formula; space group; method; remark; calculated Eg sampled on the k-grid (possibly larger than the full-zone gap, set to 0 when less than 0.1 eV) [eV]
KNa2VO3; Pnma; PBE+U; -; 0.93
SrNi9As2P3; P63/mmc; GGA-PBE; -; 0.00
F8Tl3V; Cmcm, #63; PBE+U; -; 0.94
Ni3Sb2O7; Cmc21; r²SCAN; -; 0.00
Gd14Sn3As12; R3; PBE+U; -; 0.00
Ni2O8Sn3; C2, #5; r²SCAN; -; 0.50
As6ErGd2Li20; Fm-3m, #225; PBE+U; 4f levels left out; 0.00
AgCuO6V2; Cmcm, #63; PBE+U; -; 0.00
CdCuF6Fe; P-31c, #163; PBE+U; -; 0.15
Ag3CoF6; R-3; r²SCAN; -; 0.00
Sc6Cr2In; Immm; GGA-PBE; -; 0.00
Mn2PbO4; Ama2; r²SCAN; -; 0.00
Fe5Ga3Sn2; Cmcm, #63; GGA-PBE; -; 0.00
olivine-type AsLiMnO4; -; PBE+U; -; 2.26
Cs3Cr2O2F7; C2/c; PBE+U; -; 1.10
BaO8Sr2V2; R-3m, #166; r²SCAN; -; 3.84
Ni3P4Ta2; Cmce, #64; GGA-PBE; -; 0.00
Co5Eu2Fe12; R-3m, #166; PBE+U; -; 0.00
HgCrSbO4; Pnma; PBE+U; -; 0.00
Fe4Sn4Y3; Immm, #71; GGA-PBE; -; 0.00
Cs2BaV4O12; P4/mmm; PBE+U; -; 2.88
AgNiRhF6; P42nm; r²SCAN; -; 1.04
CsFe12Zn; Fm-3c, #226; GGA-PBE; -; 0.00
Mn3NiO16P4; Pm, #6; PBE+U; -; 0.00